Computed values

When a surface P atom (bonded to 3 In, and to C of the adsorbate; 0.2 Å below the adsorbate-free surface's top heavy atom) beside intact adsorbed hexafluoroacetylacetone (enol) on bare InP(110) (coverage 0.68 per nm²) is calculated with r2SCAN+rVV10, the shortest bond length P-In is 2.56 Å, the longest bond length P-In is 2.62 Å and the bond length P-C (to the adsorbate) is 1.97 Å.